Computed values

According to mBJ, orthorhombic KCO₂H in Cmcm, no. 63 (remark: doubtful) has a hole conductivity effective mass (directional harmonic mean) of 6.438 m0.
According to HSE06, K2ZrPoO6 in Fm-3m (remark: doubtful) has a hole conductivity effective mass (directional harmonic mean) of 1.423 m0.
At the r2SCAN level, tetragonal La₂Hf₂O₅Se₂ in I4/mmm, no. 139 (-0.75% biaxial strain in the (001) plane) shows a hole conductivity effective mass (directional harmonic mean) of 0.580 m0, a strain energy per atom of 1.474 meV/atom and a direction-averaged in-plane stress σip (positive for tension) of -1.630 GPa.
At the rVV10 level, orthorhombic C₂Cl₄N₃P in Cmcm, no. 63 (-1% uniaxial strain along [001]) shows a hole conductivity effective mass (directional harmonic mean) of 1.696 m0, a strain energy per atom of 0.237 meV/atom and a σ (uniaxial, tension positive) of -0.413 GPa.